DFT results

crystal & symmetry & functional & DOS within ~0.2 eV of E_F [states/eV per atom] \\
\hline
tetragonal YMoPb & P4/nmm, #129 & rMS-RPBEl & 1.062 \\